Calculated properties

RhF6 on the Al/Rh-terminated (110) surface of RhAl at an initial F coverage of 9.9 atoms nm⁻², surface cell area 1.01 nm² by RPBE//rev-vdW-DF2 (remark: the same calculation in rev-vdW-DF2 missed its lab check on clean surfaces; the surface itself rearranges; the layer rearranges into a lower form than its reference; an adsorbed state may be short-lived; it may split as it lands; the layer has a lower arrangement that the search missed; the search may have missed a lower arrangement of the layer; may include a further rebuilding of the surface) -> adsorption energy E_ads (negative = bound) -4.94 eV
acetylacetone (enol) adsorbed on α-quartz SiO2(10-10) with 7.6 vicinal silanols per nm², intact molecule, surface coverage 0.76 nm^-2 by HSE06-D3//r2SCAN+rVV10 (remark: the same calculation in r2SCAN+rVV10 missed its lab check) -> adsorption energy (negative if bound) -0.77 eV
BCl3 adsorbed on GaN(0001), with three F for every four top Ga atoms, coverage 0.95 per nm², intact by r2SCAN+rVV10 (remark: not checked against measurements; the slab has an unscreened polarization field; a bond of the surface opens) -> adsorption energy (negative if bound) -1.96 eV
MoCl3 adsorbed on Si-terminated Mo3Si(110) precovered with 17.7 Si per nm², 1.35 nm² cell by rev-vdW-DF2 (remark: this method missed its lab check on clean surfaces; the surface itself rearranges; an adsorbed state may be short-lived; the search may have missed a lower arrangement of the layer) -> adsorption energy E_ads (negative = bound) -3.79 eV, ΔΔE_ads vs. clean surface (positive = weaker binding) 0.43 eV
HCl adsorbed on Al/Cu-terminated θ-CuAl2 (101) slab by optB88-vdW//rev-vdW-DF2 (remark: the same calculation in rev-vdW-DF2 missed its lab check) -> adsorption energy E_ads (negative = bound) -0.28 eV
HF on the (111) surface of rhodium precovered with 9.9 fluorine atoms per nm², surface cell area 1.01 nm² by r2SCAN+rVV10//rev-vdW-DF2 (remark: the same calculation in rev-vdW-DF2 missed its lab check on clean surfaces; an adsorbed state may be short-lived; the slab's lower magnetic state isn't used) -> adsorption energy E_ads (negative = bound) -0.92 eV
Al(N(CH3)2)2Br adsorbed on Al-terminated D023-ZrAl3(110) by RPBE//rev-vdW-DF2 (remark: the same calculation in rev-vdW-DF2 missed its lab check) -> adsorption energy E_ads (negative = bound) -1.50 eV, formation energy relative to Al(s), HBr(g), CH4(g), NH3(g) and H2(g) 1.69 eV
atomic I adsorbed on Si-terminated tetragonal MoSi2(112) precovered with 3.6 (Cp) per nm², surface cell area 1.65 nm² by rev-vdW-DF2 (remark: this method missed its lab check on clean surfaces; the search may have missed a lower arrangement of the layer) -> adsorption energy E_ads (negative = bound) -2.11 eV
Al(N(CH3)2)2(hfac) adsorbed on Al/Cu-terminated η2-CuAl(001) (axes b < c < a), hfac: hexafluoroacetylacetonate by RPBE//rev-vdW-DF2 (remark: the same calculation in rev-vdW-DF2 missed its lab check) -> adsorption energy E_ads (negative = bound) -1.16 eV, formation energy relative to Al(s), CH4(g), NH3(g), H2O(g), HF(g) and H2(g) 12.91 eV
Al(CH3)2Cl adsorbed on Al-terminated RuAl(100) precovered with 11.2 CO per nm², 1.07 nm² cell by optB88-vdW//rev-vdW-DF2 (remark: the same calculation in rev-vdW-DF2 missed its lab check on clean surfaces) -> adsorption energy E_ads (negative = bound) -0.46 eV
NbCl5 adsorbed on H-terminated Si(111), with one H on each top Si atom, intact molecule, surface coverage 0.87 nm^-2 by rev-vdW-DF2//r2SCAN+rVV10 (remark: not checked against measurements) -> adsorption energy (negative if bound) -0.40 eV
AlCl3* on Al/Ni-terminated NiAl(110) with Ni* preadsorbed at 22.4 nm⁻², surface cell area 0.94 nm² by r2SCAN+rVV10//rev-vdW-DF2 (remark: the same calculation in rev-vdW-DF2 missed its lab check on clean surfaces; the surface itself rearranges; may include the slab's own magnetism; the program warned about an electronic state; the layer rearranges into a higher form than its reference, and a lower one may exist) -> adsorption energy E_ads (negative = bound) -3.23 eV, ΔΔE_ads vs. clean surface (positive = weaker binding) -1.40 eV
MoCl5 on clean Ni(111), intact molecule, surface coverage 1.20 nm^-2 by rev-vdW-DF2 (remark: the same calculation in r2SCAN+rVV10 missed its lab check) -> adsorption energy (negative if bound) -3.92 eV
AlH2Cl on Al-terminated Ni2Al3(10-11) by r2SCAN+rVV10//rev-vdW-DF2 (remark: the same calculation in rev-vdW-DF2 missed its lab check) -> adsorption energy E_ads (negative = bound) -2.48 eV, reaction energy of formation from solid aluminum, gaseous HCl and gaseous H2 -2.58 eV
adsorbed WF6 on tetragonal WSi2(112) (Si termination, 6.4 Cl/nm² preadsorbed), surface cell area 1.24 nm² by r2SCAN+rVV10//rev-vdW-DF2 (remark: the same calculation in rev-vdW-DF2 missed its lab check on clean surfaces; the surface itself rearranges; the layer has a lower arrangement that the search missed; may include a further rebuilding of the surface) -> adsorption energy E_ads (negative = bound) -0.35 eV
Al(CH3)3/Al-terminated Al3Ta(110) with an Cl precoverage of 8.6 nm⁻², surface cell area 1.4 nm² by rev-vdW-DF2 (remark: this method missed its lab check on clean surfaces; the surface itself rearranges; the layer rearranges into a lower form than its reference; the layer has a lower arrangement that the search missed; may include a further rebuilding of the surface) -> adsorption energy E_ads (negative = bound) -0.54 eV
MoCl4 on the (321) surface of molybdenum precovered with 5.4 aluminum atoms per nm², surface cell area 1.11 nm² by RPBE//rev-vdW-DF2 (remark: the same calculation in rev-vdW-DF2 missed its lab check on clean surfaces; it may split as it lands) -> adsorption energy E_ads (negative = bound) -2.69 eV
InMe3 adsorbed on 4H-SiC(000-1), with one H on each top C atom, intact molecule, surface coverage 1.02 nm^-2 by RPBE-D3//r2SCAN+rVV10 (remark: not checked against measurements) -> adsorption energy (negative if bound) -0.57 eV
EtSH adsorbed on bare Re(0001), coverage 0.95 per nm², intact by r2SCAN+rVV10 (remark: this method missed its lab check; at best metastable, as a reacted form is lower in r2SCAN+rVV10) -> adsorption energy (negative if bound) -1.90 eV
CHF3 adsorbed on fluorinated bixbyite In2O3(111), with 3.4 bridging F per nm², coverage 0.56 per nm², intact by rev-vdW-DF2//r2SCAN+rVV10 (remark: not checked against measurements) -> adsorption energy (negative if bound) -0.39 eV
Hf(NEtMe)4 adsorbed on hydroxylated β-Ga2O3(010), with 5.8 terminal OH and 5.8 bridging OH per nm², coverage 0.49 per nm², intact by r2SCAN+rVV10 (remark: not checked against measurements; at best metastable, as a reacted form is lower in r2SCAN+rVV10) -> adsorption energy (negative if bound) -1.49 eV
HNMe2 adsorbed on Ge(100)-(2×1), with one SH and one H on each dimer, and every SH on the same side of the row, intact molecule, surface coverage 0.78 nm^-2 by ωB97M-V//r2SCAN+rVV10 (remark: not checked against measurements; at best metastable, as a reacted form is lower in r2SCAN+rVV10) -> adsorption energy (negative if bound) -0.44 eV
acetylacetone (enol) adsorbed on β-Si3N4(0001) with 6.0 Cl and 6.0 NH per nm², intact molecule, surface coverage 0.67 nm^-2 by r2SCAN+rVV10 (remark: not checked against measurements) -> adsorption energy (negative if bound) -0.42 eV
OH adsorbed on the bare a-Al2O3 surface (a = amorphous), intact molecule, surface coverage 0.90 nm^-2 by HSE06-D3//r2SCAN+rVV10 (remark: not checked against measurements; one small patch, and a learned potential made the glass; a bond of the surface opens) -> adsorption energy (negative if bound) -1.96 eV
Ru(dmpd)2 adsorbed on Ru(10-15) precovered with 5.9 O per nm², 1.69 nm² cell, dmpd: 2,4-dimethylpentadienyl by rev-vdW-DF2 (remark: this method missed its lab check on clean surfaces; the layer rearranges into a higher form than its reference, and a lower one may exist; the search may have missed a lower arrangement of the layer) -> adsorption energy E_ads (negative = bound) -2.76 eV
OH adsorbed on a fluorinated MgO(111) surface with 13.1 F per nm² in bridging sites, intact molecule, surface coverage 1.09 nm^-2 by r2SCAN+rVV10 (remark: not checked against measurements) -> adsorption energy (negative if bound) -0.13 eV
WF6 adsorbed on bare GaP(110), coverage 0.80 per nm², intact by r2SCAN+rVV10 (remark: this method missed its lab check) -> adsorption energy (negative if bound) -0.76 eV
iPrOH adsorbed on bare Si0.5Ge0.5(100), with buckled dimers (p(2×2)), intact molecule, surface coverage 0.82 nm^-2 by r2SCAN+rVV10 (remark: this method missed its lab check; one random arrangement of the alloy) -> adsorption energy (negative if bound) -1.37 eV
Ir(MeCp)(cod) adsorbed on Ir(211) precovered with 5.5 H per nm², 1.82 nm² cell, cod: 1,5-cyclooctadiene by rev-vdW-DF2 (remark: this method missed its lab check on clean surfaces; an adsorbate's ring lies on the surface, and has nearly left its metal) -> adsorption energy E_ads (negative = bound) -3.09 eV
Ti(CH3)Cl3 adsorbate on the Si termination of TiSi2(111) (C54 structure) with an existing titanium adlayer of 17.6 atoms nm⁻², surface cell area 1.36 nm² by rev-vdW-DF2 (remark: this method missed its lab check on clean surfaces; the program warned about an electronic state; it may split as it lands) -> adsorption energy E_ads (negative = bound) -5.53 eV
SiMe3Cl adsorbed on bare ZrN(100), coverage 0.73 per nm², intact by r2SCAN+rVV10 (remark: this method missed its lab check; the program warned about an electronic state; at best metastable, as a reacted form is lower in r2SCAN+rVV10) -> adsorption energy (negative if bound) -0.84 eV
Hf(NEtMe)4 adsorbed on chlorinated monoclinic HfO2(-111), with 2.3 terminal Cl and 6.9 bridging Cl per nm², intact molecule, surface coverage 0.76 nm^-2 by RPBE-D3//r2SCAN+rVV10 (remark: not checked against measurements) -> adsorption energy (negative if bound) -0.89 eV